Simulation summary

* the Σ99 (771)[1-10] symmetric tilt grain boundary in fcc Cu, pulled along its normal at 0 K with the lateral lattice held, 66-site bicrystal 2.5 Å across at its narrowest with boundaries 12 Å apart, 450 eV cutoff: RPBE (remark: not checked against measurements; a lower structure of the boundary exists; a rearranged structure's, as it gave way in part first, so it may depend much on the loading steps; usually a few % past an instability) ideal tensile strength σ_max (peak normal stress) 16.0 GPa